Simulation summary

La₂PtSn₄ (Amm2); DFT (r2SCAN); states at Fermi level with spin-orbit coupling: 0.39 per eV per atom